Computed values

SOGGA predicts that Mo₂IrPt₅ (Amm2, no. 38) ((001) biaxial strain, ε = -2%) has a volume per atom of 14.4 A^3/atom.

DFT-PBEsol gives YAlO₂S (P4mm, no. 99) ((001) biaxial strain, ε = -2.4%) a median of the optical transition energies of 7.690 eV, a total energy per atom referenced to zero strain of 17.56 meV atom⁻¹ and a direction-averaged in-plane stress σip (positive for tension) of -8.261 GPa.

HSE06+D3(BJ) gives SO3 (P-421c) (at 2 GPa) a calculated bandgap of 7.66 eV.

DFT-PBEsol predicts that Ru₂ZnGa (I4/mmm, no. 139) has a mass per unit volume of 10.18 g/cm3, an avg. NN distance rNN of 2.567 Å, a lattice parameter a of 3.628 Å, a c of 16.73 Å and an average distance from the Ru site to its 12 nearest neighbors of 2.685 Å.

r2SCAN+D3(BJ) predicts that ordered GeSSe₀.₅Te₀.₅ (Pm, no. 6) ((100) biaxial strain, ε = +1.5%) has a largest Ge–ligand distance in the first coordination shell of 2.893 Å and a lattice strain perpendicular to the (100) planes of -1.016 %.

hybrid DFT (HSE06) gives KTlCl4 (I41/a) (+4.5% biaxial strain in the (100) plane) a calculated bandgap of 3.81 eV.

PBEsol+DMFT predicts that Sr2CuPd3P4 (P-4m2) (on the lattice of Sr2CuNi3P4) has a largest lasting magnetic moment of any d shell in the paramagnetic regime of 0.023 μ_B, a largest instantaneous d-shell moment m_inst of 0.791 μ_B and a quasiparticle mass enhancement factor m*/mb of 1.012.

hybrid DFT (HSE06) predicts that CoPtSe₄ (P1, no. 1) (remark: doubtful: it includes the strain energy of another functional's geometry) has a heat of formation of -0.38 eV/atom.

DFT (LDA) gives PbNb2S6 (P-31m) (on the lattice of PbRu2S6) a calculated bandgap of 0.00 eV.

SevenNet-l3i5 (machine-learned potential) predicts that Ni₇Ag₄ (C2/m, no. 12) has a heat of formation of 0.19 eV/atom.

Experiment gives BaTiO3 (P4mm) a smallest direct gap of 3.05 eV (298 K, optical absorption). GW (G₀W₀@PBE) gives tetragonal barium titanate (P4mm, no. 99) a calculated lowest direct bandgap of 3.821 eV.

DFT (r2SCAN) gives Ti₃Pt₃Ge₂Si (Imm2, no. 44) ((001) biaxial strain, ε = -0.8%) a lattice parameter a of 4.153 Å, a length of lattice vector b of 12.47 Å, a c of 5.982 Å, a mass per unit volume of 9.676 g/cm3, an avg. NN distance rNN of 2.534 Å and a shortest Pt–neighbor distance in the first coordination shell of 2.508 Å.